Calculated properties

With DFT (PBEsol), we obtain for Mo substituting for Zr in Zr2V3Al (space group R-3m) (25% Mo) a density of states within about 0.4 eV of the Fermi level of 1.289 states/eV per atom.